DFT results

At the HSE06 hybrid DFT level, monoclinic sodium lithium sulfate [Cc, No. 9] shows a calculated band gap of 7.22 eV.
According to r2SCAN+U, CoBO3 [P63/m] has a volume of 9.0 Å³/atom.